DFT results

1. one Co adatom on Co(0001) with substitutional Mg at x = 0.25 in the first atomic layer: RPBE (remark: the added element's arrangement is assumed) adatom–Co bond length (shortest) at the most stable site 2.29 Å, perpendicular height over the clean surface's highest atom, in the most favorable site 0.83 Å, Bader charge at the preferred adsorption site -0.43 e, absolute value of the Hirshfeld-projected spin moment on the adatom, most stable site 2.10 μ_B